Computed values

LAK on r2SCAN geometries run on a-InGaZnO4 (cooling rate 3 K/ps), Ga atom (bonded to 4 O; 3.25 Å from the defect) at an O vacancy (charge +2; the missing O was bonded to 1 In, 1 Ga and 2 Zn; nearest metals Zn at 1.8 Å, Zn at 1.8 Å, Ga at 2.7 Å, In at 3.0 Å and Zn at 3.0 Å) (remark: such values missed their lab check; a learned potential made the glass; includes a lasting rearrangement of the glass; the sign means little, as η is near 1) finished: quadrupole coupling C_Q of ⁷¹Ga = 5.9 MHz